DFT results

formula  space group  system  functional  result
C6H6N2OS2  P2_1, monoclinic  -  PBEsol+D3(BJ)  calculated Eg^dir 1.682 eV
Rb2TeCl4Br2  I4/mmm  -  AM05  calculated Eg^dir 2.611 eV
C6H10N4O  P-1, triclinic  under 1 GPa  vdW-DF-cx  calculated Eg^dir 3.914 eV
C4H6I2N2Zn  Cmcm, orthorhombic  under 8 GPa  DD-PBE0+SOC  calculated Eg^dir 4.929 eV
Cd3S2Te  P63mc  -  ωB97X  calculated Eg^dir 4.947 eV
InGa3P4  P-4m2  -  HSE  calculated Eg^dir 2.239 eV
ordered Mg0.25Zn0.75Po  P-43m, cubic  -  LAK  calculated Eg^dir 0.320 eV
Ba4CuAuSb2  P4/mmm  -  HSE12s  calculated Eg^dir 0.907 eV; direction-averaged hole mass mh (harmonic mean) 0.152 m₀